vdW-DF-cx gives a freestanding sheet of ZrSnSe4 [P2/m] (1 layer thick) a density of states within about 0.2 eV of the Fermi energy of 0.206 states/eV per atom. PBE predicts that a neutral nitrogen-site vacancy (site 2 of 4) in tritin tetranitride [P31c] (N-rich environment, 28 atoms per supercell) (remark: doubtful: it includes the strain energy of another functional's geometry) has a formation energy E_f of 0.92 eV.